DFT results

According to PBEsol+DMFT, ZnTi$_2$O$_4$ [No. 63] (on the lattice of ZnAl2O4) has a max. long-lived d moment (PM state) of 0.130 μB, an instantaneous d-shell moment (maximum over sites) of 1.353 μB and a quasi-particle mass in units of the bare band mass of 1.304.